DFT results

With ωB97M-V/SMD//B3LYP-D4, we obtain for the third intermediate in the aqueous cleavage of the Si-Ge bond of Si(OSiH3)3-GeH3 (a cluster model of SiGe under its native oxide) by F⁻ (3 further explicit waters, etchant at 1 mol/L, associative path; at this point: with the bond broken and a new group on the center) an intrinsic atomic orbital charge on the central Si of 1.90 e, an intrinsic atomic orbital charge on the leaving Ge of -0.37 e and a Si-F Wiberg bond order (new bond) of 0.48.
With ωB97M-V/SMD//B3LYP-D4, we obtain for the third transition state for Si–Ge bond cleavage in SiHF2-GeH3 (SiGe cluster model) by HF in water (3 further explicit waters, etchant at 1 mol/L, associative path; at this point: 2 H transfers) an intrinsic atomic orbital charge on the central Si of 1.85 e and an intrinsic atomic orbital charge on the leaving Ge of -0.35 e.
Calculations on the second transition state in the aqueous cleavage of the Si-Si bond of Si(BH3⁻)(SiH3)(OH)-SiH3 (a cluster model of silicon with boron) by water (3 further explicit waters, in pure water, direct path with no adduct; at this point: 2 H transfers) with ωB97M-V/SMD//B3LYP-D4 yield an intrinsic atomic orbital charge on the central Si of 1.13 e and an intrinsic atomic orbital charge on the leaving Si of -0.20 e.
With ωB97M-V/SMD//B3LYP-D4, we obtain for the third transition state in the aqueous cleavage of the Si-Si bond of SiH(OSiH3)2-SiH3 (a cluster model of silicon's native oxide) by HF (3 further explicit waters, etchant at 1 mol/L, associative path; at this point: 2 H transfers) an intrinsic atomic orbital charge on the central Si of 1.74 e and an intrinsic atomic orbital charge on the leaving Si of -0.24 e.
With ωB97M-V/SMD//B3LYP-D4, we obtain for the second intermediate in the aqueous oxidation of the Si-Sn bond of SiH2(OH)-SnH3 (a cluster model of SiGeSn) by HO2⁻ (3 further explicit waters, etchant at 1 mol/L, multistep oxidation; at this point: with the bond broken and a new group on the center) an intrinsic atomic orbital charge on the central Si of 1.37 e and an intrinsic atomic orbital charge on the leaving Sn of -0.15 e.
Calculations on the third transition state in the aqueous cleavage of the Si-Si bond of SiH2(OH)-SiH3 (a cluster model of silicon) by HF (3 further explicit waters, etchant at 1 mol/L, associative path; at this point: 3 H transfers) with ωB97M-V/SMD//B3LYP-D4 yield an intrinsic atomic orbital charge on the central Si of 1.42 e and an intrinsic atomic orbital charge on the leaving Si of -0.09 e.
Calculations on the fourth transition state in the aqueous cleavage of the Si-Si bond of Si(OH)3-SiH3 (a cluster model of silicon) by HF2⁻ with NH4⁺ (3 further explicit waters, etchant at 1 mol/L, its parts already together, associative path; at this point: 2 H transfers) with ωB97M-V/SMD//B3LYP-D4 yield an intrinsic atomic orbital charge on the central Si of 1.96 e and an intrinsic atomic orbital charge on the leaving Si of -0.21 e.
With ωB97M-V/SMD//B3LYP-D4, we obtain for the intermediate in the aqueous cleavage of the Si-Si bond of Si(OH)2-Si on an edge of a ten-atom cage cut from silicon and capped with H, as on a (100) face (a cluster model of silicon) by water (3 further explicit waters, in pure water, direct path with no adduct; at this point: with the bond broken and a new group on the center) an intrinsic atomic orbital charge on the central Si of 1.58 e and an intrinsic atomic orbital charge on the leaving Si of -0.38 e.
Calculations on the fourth transition state in the aqueous cleavage of the Si-Si bond of SiH3-SiH3 (a cluster model of silicon) by F⁻ with NH4⁺ (3 further explicit waters, etchant at 1 mol/L, its parts already together, associative path; at this point: H transfer) with ωB97M-V/SMD//B3LYP-D4 yield an intrinsic atomic orbital charge on the central Si of 1.06 e and an intrinsic atomic orbital charge on the leaving Si of -0.09 e.
Calculations on the third transition state in the aqueous cleavage of the Si-Si bond of SiH(GeH3)(SiH3)-SiH3 (a cluster model of SiGe) by OH⁻ (3 further explicit waters, etchant at 1 mol/L, associative path; at this point: H transfer) with ωB97M-V/SMD//B3LYP-D4 yield an intrinsic atomic orbital charge on the central Si of 0.71 e and an intrinsic atomic orbital charge on the leaving Si of -0.08 e.
With ωB97M-V/SMD//B3LYP-D4, we obtain for the second transition state in the aqueous cleavage of the Si-Ge bond of SiH3-GeH3 (a cluster model of SiGe) by water (3 further explicit waters, in pure water, direct path with no adduct; at this point: 2 H transfers) an intrinsic atomic orbital charge on the central Si of 1.01 e and an intrinsic atomic orbital charge on the leaving Ge of -0.11 e.
With ωB97M-V/SMD//B3LYP-D4, we obtain for the second intermediate in the aqueous cleavage of the Si-Ge bond of SiH2(GeH3)-GeH3 (a cluster model of SiGe) by water (3 further explicit waters, in pure water, associative path; at this point: with the bond broken and a new group on the center) an intrinsic atomic orbital charge on the central Si of 0.87 e, an intrinsic atomic orbital charge on the leaving Ge of -0.35 e and a Si-O Wiberg bond order (new bond) of 0.72.
Calculations on the third activated complex of the reaction in which an aqueous HF2⁻ ion breaks the silicon–germanium bond of the SiGe model compound SiH2(OH)-GeH3 (3 further explicit waters, etchant at 1 mol/L, associative path; at this point: H transfer) with ωB97M-V/SMD//B3LYP-D4 yield an intrinsic atomic orbital charge on the central Si of 1.44 e and an intrinsic atomic orbital charge on the leaving Ge of -0.21 e.
Calculations on the intermediate in the aqueous cleavage of the Si-C bond of Si(CH3)2(OH)-CH3 (a cluster model of a low-k organosilicate) by water (3 further explicit waters, in pure water, dissociative path; at this point: with the bond broken and nothing in its place) with ωB97M-V/SMD//B3LYP-D4 yield an intrinsic atomic orbital charge on the central Si of 1.68 e and an intrinsic atomic orbital charge on the leaving C of -0.69 e.
Calculations on the third transition state in the aqueous cleavage of the Si-Si bond of SiHF-Si on an edge of a ten-atom cage cut from silicon and capped with H, as on a (100) face (a cluster model of silicon) by F⁻ (3 further explicit waters, etchant at 1 mol/L, associative path; at this point: Si-O forms) with ωB97M-V/SMD//B3LYP-D4 yield an intrinsic atomic orbital charge on the central Si of 1.34 e, an intrinsic atomic orbital charge on the leaving Si of -0.43 e and a Si-O Wiberg bond order (forming bond) of 0.19.
Calculations on the third transition state in the aqueous cleavage of the Si-Si bond of SiH2(OH)-SiH2SiH3 (a cluster model of silicon) by HF (3 further explicit waters, etchant at 1 mol/L, associative path; at this point: H transfer) with ωB97M-V/SMD//B3LYP-D4 yield an intrinsic atomic orbital charge on the central Si of 1.44 e and an intrinsic atomic orbital charge on the leaving Si of -0.21 e.